Mn2TiSnO6 (R3, no. 146) / DFT (PBE) / orientationally averaged effective hole mass (harmonic average): 2.580 m_0 / max. atomic spin moment m_s: 4.354 Bohr magnetons
face-centered cubic Pt / DFT (PBE) / K_0: 256 GPa [experiment: bulk modulus = 278 GPa (compressibility)]
MgAl2S2Se2 (R-3m, no. 166), -2.4% biaxial strain in the (0001) plane, other dimensions held / SCAN / computed minimum direct band gap: 3.217 eV
double perovskite Cs2NaBiI6 / PW91 / computed minimum direct band gap: 2.406 eV